Computed values

Calculations on a Cl atom (bonded to Al; one of 5 alike) of intact adsorbed Al2Cl6 on α-cristobalite SiO2(101) surface with 4.9 single silanol groups per nm² (coverage = 0.61/nm2) with HSE06 ΔSCF on r2SCAN+rVV10 geometries (remark: its lab check passed, but had no case like this; partly dissociated, with a bond stretched by over 18%; at best metastable, as a reacted form is lower) yield a Cl 2p3/2 core-electron binding energy (CEBE) from the adsorbate-free substrate's vacuum level on a scale anchored to one measured line of 205.22 eV.
Calculations on self-trapped holes (a peroxide at charge +2) in amorphous In-Ga oxide (In:Ga = 2:1) (on atoms within a few Å of an O site at the top of the valence band, originally bonded to Ga at 1.88 Å, In at 2.09 Å, In at 2.55 Å, Fermi level at the conduction band minimum, against the perfect film) with DFT (r2SCAN) (remark: a learned potential made the glass; not checked against measurements, and a related check on crystals missed; a single hole may be bound too weakly; one site in one model) yield a formation energy in charge state +1 of 1.21 eV.
Calculations on the aqueous cleavage of the Si-N bond of Si(NH2)2F-NHSiH3 (a cluster model of silicon nitride) by F⁻ (no further explicit waters, etchant at 1 mol/L, associative path) with ωB97M-V/C-PCM//B3LYP-D4 (remark: this method missed its lab check; the change with temperature is unreliable; with so few waters the separated reactants lie too high, so the etchant seems too reactive; ωB97M-V's Si-N barriers are far below those from measured etch rates) yield a log10 of the Eyring rate constant per bond (s⁻¹) at 80 °C and 1 M etchant of -5.6.
With harmonic transition-state theory on r2SCAN+rVV10//rev-vdW-DF2, we obtain for the reaction Hf(N(CH3)2)(NH)* + H* → Hf(NH)* + HN(CH3)2* on Hf/N-terminated HfN(100) (remark: the same calculation in rev-vdW-DF2 missed its lab check on barriers; the program warned about an electronic state; the saddle is only one stage's, and another may be higher; DFT didn't follow the whole path) a 200 °C forward rate constant per site at unit coverages, log10(k/s⁻¹) of -16.0, a 300 °C forward rate constant per site at unit coverages, log10(k/s⁻¹) of -10.7, a 400 °C forward rate constant per site at unit coverages, log10(k/s⁻¹) of -7.0 and a log10 of the backward rate constant in site⁻¹ s⁻¹ at 300 °C and unit coverages of 6.7.